Simulation summary

trigonal Ca1 Co2 Pb2 Sc1 (P3̄m1, No. 164)
functional: DFT (LDA)
electronic density of states near the Fermi level (within about 0.2 eV): 0.659 states/eV per atom

tetragonal Ba1 Li1 Sr1 (I4mm, No. 107)
functional: r²SCAN+rVV10
electronic density of states near the Fermi level (within about 0.2 eV): 1.287 states/eV per atom

tetragonal Sn2 Zr1 (I4/mcm, No. 140), on the lattice of NbSn2
functional: r²SCAN+D3(BJ)+SOC
electronic density of states near the Fermi level (within about 0.2 eV): 0.715 states/eV per atom

orthorhombic Cu2 Ge1 Pd3 (Cmmm, No. 65)
functional: DFT-r2SCAN
electronic density of states near the Fermi level (within about 0.2 eV): 0.258 states/eV per atom

orthorhombic Ge1 Ni1 Zn1 (Imma, No. 74)
functional: DFT-HSE06
electronic density of states near the Fermi level (within about 0.2 eV): 0.406 states/eV per atom

YTiHfIr2 (I-4m2), on the lattice of YTiNbIr2
functional: HSE12
electronic density of states near the Fermi level (within about 0.2 eV): 0.568 states/eV per atom

monoclinic Cu2 Pd1 (C2/m, No. 12), at 8 GPa
functional: DFT-PBEsol
electronic density of states near the Fermi level (within about 0.2 eV): 0.346 states/eV per atom

tetragonal Si1 Ti1 (P4/mmm, No. 123), on the lattice of TiAl
functional: PBEsol+SOC
electronic density of states near the Fermi level (within about 0.2 eV): 0.568 states/eV per atom

tetragonal Ga1 Tl2 Zr1 (I4/mmm, No. 139)
functional: LDA+SOC
electronic density of states near the Fermi level (within about 0.2 eV): 0.348 states/eV per atom
average band velocity magnitude at EF: 6.612 10⁵ m/s

ScZr3 (P4/mmm)
functional: DFT-HSE06
electronic density of states near the Fermi level (within about 0.2 eV): 1.032 states/eV per atom
average band velocity magnitude at EF: 2.820 10⁵ m/s

tetragonal Cr5 V3 (P4/mmm, No. 123)
functional: LAK
electronic density of states near the Fermi level (within about 0.2 eV): 0.617 states/eV per atom

tetragonal Au4 Cu1 Si1 (P4/mmm, No. 123)
functional: DFT-PBEsol
electronic density of states near the Fermi level (within about 0.2 eV): 0.368 states/eV per atom
Drude plasma energy ħω_p averaged over directions: 7.527 eV
ωp (basal plane): 7.743 eV
c-axis Drude plasma frequency: 7.075 eV
orientationally averaged ρλ figure of merit: 8.735 10⁻¹⁶ Ω m²
(ρλ)_ab: 8.523 10⁻¹⁶ Ω m²

hexagonal Ag1 P2 Sr2 Zn1 (P6̄m2, No. 187)
functional: DFT-r2SCAN
electronic density of states near the Fermi level (within about 0.2 eV): 0.507 states/eV per atom
Drude plasma energy ħω_p averaged over directions: 3.069 eV
ωp (basal plane): 3.649 eV
c-axis Drude plasma frequency: 1.279 eV
orientationally averaged ρλ figure of merit: 21.99 10⁻¹⁶ Ω m²
(ρλ)_ab: 16.13 10⁻¹⁶ Ω m²

cubic Nb1 V1 W2 (Fm3̄m, No. 225)
functional: mBEEF
electronic density of states near the Fermi level (within about 0.2 eV): 0.657 states/eV per atom
average band velocity magnitude at EF: 6.764 10⁵ m/s

YAuGe (P63mc)
functional: DFT-r2SCAN
electronic density of states near the Fermi level (within about 0.2 eV): 0.343 states/eV per atom

tetragonal Al3 Nb1 Pd2 (P4/mmm, No. 123)
functional: DFT-PBEsol
electronic density of states near the Fermi level (within about 0.2 eV): 0.334 states/eV per atom
shear modulus (VRH average): 59.61 GPa
Hill-averaged Young's modulus: 159.6 GPa
C11: 247.4 GPa
C12: 103.4 GPa
C13: 150.6 GPa

NbO (Pm-3m), at 10 GPa
functional: BEEF-vdW
electronic density of states near the Fermi level (within about 0.2 eV): 0.377 states/eV per atom

cubic N1 Sc6 Sn2 (Fm3̄m, No. 225)
functional: HSE12
electronic density of states near the Fermi level (within about 0.2 eV): 0.724 states/eV per atom

rhombohedral F6 Fe1 Pt1 (R3̄, No. 148)
functional: r²SCAN+rVV10
electronic density of states near the Fermi level (within about 0.2 eV): 0.298 states/eV per atom
spin polarization ratio near the Fermi energy: -100 %
highest spin moment of any atom: 3.934 μB

BaIrGe (P4/nmm), +1.5% biaxial strain in the (001) plane
functional: DFT-r2SCAN
remark: doubtful: it relaxed to a cell whose proportions differ from the given one's by over 8%
electronic density of states near the Fermi level (within about 0.2 eV): 0.657 states/eV per atom
total energy per atom referenced to zero strain: 5.452 meV atom⁻¹
average in-plane stress (tensile positive): 1.925 GPa

monoclinic K1 S7 Se1 (Cm, No. 8)
functional: HSE06+D3(BJ)
electronic density of states near the Fermi level (within about 0.2 eV): 0.235 states/eV per atom

B19 WIr, +1.5% biaxial strain in the (100) plane, other dimensions held
functional: DFT-PBEsol
electronic density of states near the Fermi level (within about 0.2 eV): 0.640 states/eV per atom
average band velocity magnitude at EF: 5.577 10⁵ m/s
total energy per atom referenced to zero strain: 16.77 meV atom⁻¹
average in-plane stress (tensile positive): 11.69 GPa

orthorhombic Ir1 Si2 Ti1 (Pmc2₁, No. 26)
functional: DFT (LDA)
electronic density of states near the Fermi level (within about 0.2 eV): 0.606 states/eV per atom

orthorhombic Hf1 Nb2 P4 W1 (Pmm2, No. 25)
functional: DFT-r2SCAN
electronic density of states near the Fermi level (within about 0.2 eV): 0.323 states/eV per atom

cubic Co1 Ni4 Zr1 (F4̄3m, No. 216), at 2.5 GPa
functional: DFT (LDA)
electronic density of states near the Fermi level (within about 0.2 eV): 1.404 states/eV per atom
spin polarization ratio near the Fermi energy: -61.59 %
highest spin moment of any atom: 1.591 μB

orthorhombic As2 S1 Sc3 (Immm, No. 71), -3% biaxial strain in the (100) plane
functional: MS0
remark: doubtful: the average over energy may be far from the value at the Fermi level itself, and can even change the other way
electronic density of states near the Fermi level (within about 0.2 eV): 0.272 states/eV per atom

Ti4NO (P2/m), on the lattice of Ti4CO
functional: DFT-PBEsol
electronic density of states near the Fermi level (within about 0.2 eV): 0.696 states/eV per atom

tetragonal Cu2 Ti3 W1 (P4/mmm, No. 123)
functional: DFT-PBEsol
electronic density of states near the Fermi level (within about 0.2 eV): 1.169 states/eV per atom
shear modulus (VRH average): 50.89 GPa
Hill-averaged Young's modulus: 137.7 GPa
C11: 215.1 GPa
C12: 143.2 GPa
C13: 131.3 GPa

trigonal Ag1 In3 La2 (P3m1, No. 156)
functional: MS1
electronic density of states near the Fermi level (within about 0.2 eV): 0.175 states/eV per atom

tetragonal As2 Ni1 Sr1 V1 (I4̄m2, No. 119)
functional: PBEsol+U
electronic density of states near the Fermi level (within about 0.2 eV): 0.493 states/eV per atom
spin polarization ratio near the Fermi energy: 62.80 %
highest spin moment of any atom: 1.094 μB

tetragonal Ag1 Ga1 Pt1 Zn1 (P4mm, No. 99)
functional: rSCAN
electronic density of states near the Fermi level (within about 0.2 eV): 0.313 states/eV per atom

VMo3 (Fm-3m)
functional: PBEsol+SOC
electronic density of states near the Fermi level (within about 0.2 eV): 0.532 states/eV per atom
average band velocity magnitude at EF: 6.262 10⁵ m/s